1. Ti3V3MoCo (R-3, #148): DFT-r2SCAN cell length a 6.783 Å, cell length c 17.26 Å, theoretical density 6.537 g/cm³, average nearest-neighbor distance 2.424 Å
2. Lu3Pb7 (Cmmm, #65): DFT-PBEsol B0 58 GPa
3. WSn2S4Se2 (P-1, #2), C2/m ordering: rVV10 density of electronic states g(E) within roughly 0.4 eV on either side of the Fermi level 0.441 states/eV per atom
4. Zr2Ti4GeAs2 (Amm2, #38): DFT-HSE06 density of electronic states g(E) within roughly 0.2 eV on either side of the Fermi level 0.245 states/eV per atom